Crystal; System; Functional; Remark; min. d(F–Ta), adsorbate F to surface Ta [Å]
atomic F adsorbed on bare θ-TaN(0001), ending in Ta; 1.12/nm² coverage; r2SCAN+rVV10; the surface is metastable, as it has a lower form; 2.17